First-principles data

[GGA-PBEsol] delafossite AgInO2 in R-3m, +1% biaxial strain in the (0001) plane: Hill shear modulus = 31.52 GPa, Young's modulus E in the Hill approximation = 86.87 GPa, C11 = 164.3 GPa, C12 = 68.25 GPa, C13 = 86.96 GPa